Task: estimate the r2SCAN+rVV10 result for a 3-atom Bi cluster on Si(111), with one H on each top Si atom (lowest form found, unreacted with the surface) (remark: this method missed its lab check; rests on an intact structure that is metastable against reacting with the surface).
Answer: binding energy per atom against isolated adatoms (positive if bound) 1.43 eV and energy to detach one atom as an isolated adatom 2.15 eV

Task: estimate the GGA-PBEsol result for W_3 cluster on the clean TiN(100) surface (best structure from the search, no reaction with the substrate) (remark: the same calculation in r2SCAN+rVV10 missed its lab check).
Answer: binding energy per atom against isolated adatoms (positive if bound) 1.92 eV, energy to detach one atom as an isolated adatom 2.67 eV, energy per atom relative to the bulk metal 3.18 eV and binding energy per atom against free atoms (positive if bound) 5.97 eV